DFT results

titanium indium nitride Ti6In2N (space group P4/mmm, No. 123), Sn replacing Ti (SnTi) (14-fold site), with 16.7% tin by rev-vdW-DF2 => D(E) averaged from about 0.4 eV below to about 0.4 eV above E_F 1.127 states/eV per atom
hafnium tantalum titanium oxide HfTa2TiO8 (space group Cm, No. 8), neutral Ta monovacancy (VTa) (site 1 of 2), 36-atom host supercell by SG4 => D(E) averaged from about 0.4 eV below to about 0.4 eV above E_F 0.158 states/eV per atom
YPd2Al (space group P63/mmc), neutral Y-on-Al antisite, 32-atom cell by DFT-LDA => D(E) averaged from about 0.4 eV below to about 0.4 eV above E_F 0.539 states/eV per atom
hafnium telluride Hf5Te4 (space group I4/m, No. 87), W replacing Hf (WHf) (13-fold site), 1 out of 15 by DFT-LDA => D(E) averaged from about 0.4 eV below to about 0.4 eV above E_F 0.536 states/eV per atom
Mo2S2TeSe (space group Imm2) by DFT (PBEsol) => D(E) averaged from about 0.4 eV below to about 0.4 eV above E_F 0.588 states/eV per atom
Hf2Pd2Cu2InGa (space group P-4m2, No. 115), neutral N interstitial (N_i), 32-atom host supercell by HSE06 hybrid DFT => D(E) averaged from about 0.4 eV below to about 0.4 eV above E_F 0.249 states/eV per atom
La2AgBi (space group P4/mmm), Cd substituting for Ag, 1 in 8 by r2SCAN+SOC => D(E) averaged from about 0.4 eV below to about 0.4 eV above E_F 0.846 states/eV per atom
niobium molybdenum rhenium sulfide NbMo2ReS8 (space group Pmm2, No. 25) by optB88-vdW => D(E) averaged from about 0.4 eV below to about 0.4 eV above E_F 0.402 states/eV per atom
La6NSe3S2 (space group C2/m), neutral S interstitial, 36-atom cell by SCAN+rVV10 => D(E) averaged from about 0.4 eV below to about 0.4 eV above E_F 0.382 states/eV per atom
Cr (space group Im-3m), Y substituting for Cr, 1 in 32 by HSE06 hybrid DFT => D(E) averaged from about 0.4 eV below to about 0.4 eV above E_F 0.436 states/eV per atom
Mg2Pt3Pd8 intermetallic (space group P-1, No. 2), neutral Pd monovacancy (VPd) (next to 2 Mg, 8 Pd and 2 Pt), 26-atom host supercell by r2SCAN meta-GGA => D(E) averaged from about 0.4 eV below to about 0.4 eV above E_F 0.972 states/eV per atom
Ti2SiN (space group P6_3/mmc, No. 194), Bi replacing Si (BiSi), 1 out of 8 by DFT (PBEsol) => D(E) averaged from about 0.4 eV below to about 0.4 eV above E_F 0.510 states/eV per atom
BaRu2Ge2 (space group Fddd), neutral Ge vacancy, 30-atom cell by r2SCAN+SOC => D(E) averaged from about 0.4 eV below to about 0.4 eV above E_F 0.442 states/eV per atom
Nb7Mo5 intermetallic (space group Cmmm, No. 65), vanadium replacing Mo (next to 4 Mo and 4 Nb), 1 out of 10 by r2SCAN meta-GGA => D(E) averaged from about 0.4 eV below to about 0.4 eV above E_F 0.898 states/eV per atom
cesium molybdenum bromide Cs2MoBr6 (space group Fm-3m, No. 225), Al replacing Mo (AlMo), 1 out of 4 by r2SCAN meta-GGA => D(E) averaged from about 0.4 eV below to about 0.4 eV above E_F 0.378 states/eV per atom, spin polarisation near the Fermi level 72.13 %, total spin magnetic moment of the cell 5 Bohr magnetons, largest on-site spin moment 1.409 Bohr magnetons
Ni2CuIn (space group I-4m2) by OFR2 => D(E) averaged from about 0.4 eV below to about 0.4 eV above E_F 0.786 states/eV per atom
Zr4NbCN4 (space group R-3m), neutral C-on-N antisite (next to 6 Zr), 30-atom cell by optPBE-vdW => D(E) averaged from about 0.4 eV below to about 0.4 eV above E_F 0.314 states/eV per atom
GeSiCSn (space group Pmc21), Bi substituting for Sn, 1 in 8 by r2SCAN meta-GGA => D(E) averaged from about 0.4 eV below to about 0.4 eV above E_F 0.113 states/eV per atom
Mg3HfPd4 (space group P4/mmm), neutral Mg-on-Pd antisite (next to 8 Mg and 6 Pd), 32-atom cell by r2SCAN+rVV10 => D(E) averaged from about 0.4 eV below to about 0.4 eV above E_F 0.435 states/eV per atom
barium magnesium gold silicide Ba2MgAu6Si (space group R-3m, No. 166) by optPBE-vdW => D(E) averaged from about 0.4 eV below to about 0.4 eV above E_F 0.401 states/eV per atom
MgCo (space group Fd-3m), neutral N interstitial, 24-atom cell by r2SCAN meta-GGA => D(E) averaged from about 0.4 eV below to about 0.4 eV above E_F 0.580 states/eV per atom, spin polarisation near the Fermi level -42.46 %, largest on-site spin moment 1.907 Bohr magnetons
strontium iridium gold carbide Sr2IrAuC (space group P4/mmm, No. 123), Ca replacing Sr (CaSr), 1 out of 12 by HSE06 hybrid DFT => D(E) averaged from about 0.4 eV below to about 0.4 eV above E_F 0.289 states/eV per atom
Ta4V3 intermetallic (space group P6/mmm, No. 191), neutral vanadium monovacancy (v_V), 28-atom host supercell by r2SCAN meta-GGA => D(E) averaged from about 0.4 eV below to about 0.4 eV above E_F 0.987 states/eV per atom
hcp Ru, Ga at a substitutional site (GaRu), 1 out of 36 by r2SCAN+D3(BJ) => D(E) averaged from about 0.4 eV below to about 0.4 eV above E_F 0.794 states/eV per atom
Hf3Ta4C7 (space group R-3m) by OFR2 => D(E) averaged from about 0.4 eV below to about 0.4 eV above E_F 0.245 states/eV per atom
strontium copper germanide SrCu3Ge2 (space group P6_3/mmc, No. 194), neutral Cu monovacancy (VCu) (7-fold site), 36-atom host supercell by DFT (PBEsol) => D(E) averaged from about 0.4 eV below to about 0.4 eV above E_F 0.390 states/eV per atom
Zr3V3C (space group Fd-3m), Sn substituting for V (site 2 of 2), 1 in 12 by r2SCAN meta-GGA => D(E) averaged from about 0.4 eV below to about 0.4 eV above E_F 1.158 states/eV per atom
RuSn2 intermetallic (space group I4/mcm, No. 140) by DFT-LDA => D(E) averaged from about 0.4 eV below to about 0.4 eV above E_F 0.663 states/eV per atom
Sr2PtPd3Ga4 (space group P-4m2), Si substituting for Ga (site 1 of 3), 1 in 16 by v2-sregTM => D(E) averaged from about 0.4 eV below to about 0.4 eV above E_F 0.510 states/eV per atom
Fe2Pd5 intermetallic (space group P-1, No. 2) by r2SCAN meta-GGA => D(E) averaged from about 0.4 eV below to about 0.4 eV above E_F 0.627 states/eV per atom, spin polarisation near the Fermi level -59.59 %, largest on-site spin moment 3.504 Bohr magnetons
strontium calcium iron oxide Sr3CaFe4O12 (space group P4/mmm, No. 123) by r2SCAN meta-GGA => D(E) averaged from about 0.4 eV below to about 0.4 eV above E_F 0.177 states/eV per atom, spin polarisation near the Fermi level 4.55 %, largest on-site spin moment 3.232 Bohr magnetons
BaAu12 (space group C2/m), neutral He interstitial, 26-atom cell by OFR2 => D(E) averaged from about 0.4 eV below to about 0.4 eV above E_F 0.240 states/eV per atom